Calculated properties

reaction Ir(EtCp)(chd)* → Ir(EtCp)* + chd* on Ir(211), chd: 1,3-cyclohexadiene by RPBE//rev-vdW-DF2 (remark: this method puts whole depositions too far uphill) → reaction energy (each species adsorbed separately) -1.82 eV